V_O defect in the interface region of a-SiO₂ on a-InGaZnO₄, interface model 2, d_int = 0.5 Å (in a-InGaZnO₄, from interface #2)
functional: HISS
remark: one site in one model; one charge is only metastable; the glass itself may hold the carrier; the defect moves or rebonds away from this site; a lower structure may be missing; the same calculation in HSE06 missed its lab check
E(+2/0) − EV, with EV of amorphous InGaZnO₄: 3.67 eV

amorphous InGaZnO4 (cooled at 3 K/ps), O atom (bonded to 2 In, 1 Ga and 1 Zn at 1.89 to 2.25 Å), defect-free, quenched sample 8
functional: DFT (r2SCAN)
remark: such values missed their lab check; a learned potential made the glass
C_Q (e²qQ/h) of ¹⁷O: 1.64 MHz
η (EFG): 0.62

CHNH₂* dissociation to CNH₂* + H* on the (110) face of the γ phase of TiAl, Al-terminated
functional: r²SCAN+rVV10//rev-vdW-DF2
remark: the same calculation in rev-vdW-DF2 missed its lab check; the slab's lower magnetic state isn't used
forward barrier Ea,fwd, referenced to the adsorbed reactant: 0.35 eV

GeSi₃ (space group #115), Co_Ge defect, alloy with ordered site occupancies
functional: G0W0 from r²SCAN + r²SCAN relaxation energies
remark: less sure for a partly filled d or f shell; not converged with the cell's size; not checked against measurements
trap level Et − Ev (0/1+): 0.30 eV